DFT results

SevenNet-0+D3(BJ) (machine-learned potential) predicts that KLiNa4Sb2 [#166] has a formation energy of -0.43 eV atom⁻¹.
GGA-PBEsol gives HfSi2Ta [#59] a formation energy of -0.42 eV atom⁻¹.
GGA-PBEsol gives O6PtSeSr2 [#87] (remark: doubtful: it includes the strain energy of another functional's geometry) a formation energy of -1.57 eV atom⁻¹.
GGA-PBEsol gives Pt2ReGa [Fm-3m] a formation energy of 0.19 eV atom⁻¹.
revPBE predicts that C3Si [#186] (remark: doubtful: it includes the strain energy of another functional's geometry) has a formation energy of 0.45 eV atom⁻¹.
GGA-PBEsol gives AlN4Sc3 [#47] a formation energy of -1.81 eV atom⁻¹.
GGA-PBEsol predicts that Ba2CaO9Pb3 [#164] has a formation energy of -1.67 eV atom⁻¹.
DFT-LDA gives MnO4Ru [#65] (remark: doubtful: it includes the strain energy of another functional's geometry) a formation energy of -1.73 eV atom⁻¹.
GGA-PBE gives CrCoTe2 [P-3m1] (remark: doubtful: it includes the strain energy of another functional's geometry) a formation energy of -0.05 eV atom⁻¹.
MACE-MPA-0 (machine-learned potential) predicts that CoFe2MnNi8 [#25] has a formation energy of -0.09 eV atom⁻¹.
rSCAN gives Al2CoRu [#141] (remark: doubtful: it includes the strain energy of another functional's geometry) a formation energy of -0.64 eV atom⁻¹.
GGA-PBEsol predicts that AlBi2O6Ti [#123] (remark: doubtful: it includes the strain energy of another functional's geometry) has a formation energy of -2.11 eV atom⁻¹.